Simulation summary

Calculations on tetragonal V$_5$CrRu$_2$ [I4/mmm] with r²SCAN yield a DOS at E$_F$ of 0.39 per eV per atom.